Calculated properties

Crystal	Space group	Theory	net spin moment [μB/atom]
ZrPbO3	Amm2, no. 38	r²SCANh	0.0
Sc2SeS	R-3m, no. 166	DFT-r2SCAN	0.0